First-principles data

* TaScO4 (Cmmm, No. 65): LAK (remark: doubtful) conduction-band effective mass 0.91 m₀
* YLuAl2O6 (I-42m): DFT-PBE conduction-band effective mass 0.73 m₀
* Zn2CdMgO4 (R3m, No. 160), under biaxial strain of +0.75% in the (0001) plane: DFT-PBE conduction-band effective mass 0.16 m₀
* Sc2SeTe2 (R3m, No. 160): PBE+D3(BJ) conduction-band effective mass 0.47 m₀
* Cs2LiBiBr6 (Fm-3m), +1% uniaxial strain along [111], other dimensions held: GLLB-SC (remark: doubtful) conduction-band effective mass 0.56 m₀
* HfSi2N4 (R3m, No. 160), -3% biaxial (11-20) strain at constant perpendicular cell length: GFN1-xTB (tight binding) conduction-band effective mass 2.33 m₀
* Be4TeO7 (F-43m, No. 216): DFT-PBEsol conduction-band effective mass 0.31 m₀
* delafossite AlCuO2 (R-3m, No. 166): DFT-PBE conduction-band effective mass 0.65 m₀
* Zr2SrPbO6 (Pmm2, No. 25): DFT-PBE (remark: doubtful) conduction-band effective mass 1.24 m₀
* cubic perovskite HfSrO3, pressurized to 9 GPa: BLYP conduction-band effective mass 0.48 m₀
* HfGeSiO6 (P2, No. 3): DFT-r2SCAN conduction-band effective mass 0.61 m₀
* NbTaO5 (Pm, No. 6): DFT-PBEsol (remark: doubtful) conduction-band effective mass 0.54 m₀
* La3YO6 (Cm), -1% biaxial strain in the (001) plane: DFT-PBEsol conduction-band effective mass 1.22 m₀
* Bi3SbSeTe5 (Pm, No. 6), uniaxially strained by -2.4% along [100]: PBE+D3(BJ) (remark: doubtful: the gap is so narrow that the bands may be inverted) conduction-band effective mass 0.14 m₀
* Pb2SeTe (Cm, No. 8): DFT-PBEsol (remark: doubtful) conduction-band effective mass 0.15 m₀
* InCu2ScO4 (P2/m, No. 10), uniaxially strained by -3% along [100]: DFT-PBEsol conduction-band effective mass 0.63 m₀
* AlGa3As4 (Amm2, No. 38): RPBE+D3 conduction-band effective mass 0.04 m₀
* Al4PSbAs2 (I-4, No. 82), under biaxial strain of +2.4% in the (110) plane: DFT-PBEsol (remark: doubtful) conduction-band effective mass 0.18 m₀
* GeSnS2Se2, sheet, +2.4% uniaxial strain along a shortest lattice vector, other dimensions held: DFT-r2SCAN conduction-band effective mass 0.36 m₀
* AlBN2 (Amm2), at 1 GPa: optB88-vdW (remark: doubtful) conduction-band effective mass 0.67 m₀
* LiFeHf2O6 (Amm2): DFT-r2SCAN (remark: not the ground state; doubtful) conduction-band effective mass 4.84 m₀
* CsAgP2S6 (Imm2): DFT-PBE (remark: doubtful) conduction-band effective mass 1.05 m₀
* Sb2Se2Te, 2D form, +1.5% in-plane uniaxial strain perpendicular to the shortest lattice vector: DFT-r2SCAN conduction-band effective mass 0.12 m₀
* PbSbAsO6 (P-31c), -1.2% biaxial strain in the (0001) plane: DFT (LDA) conduction-band effective mass 0.35 m₀